Computed values

Compound, Space group, Functional, Remark, Result
CsRhSe2, P-3m1, vdW-DF2, -, electron effective mass m* 0.43 m0
In2S5Zn2, R3m, HSE06+D3(BJ), doubtful: it includes the strain energy of another functional's geometry, enthalpy of formation -0.84 eV per atom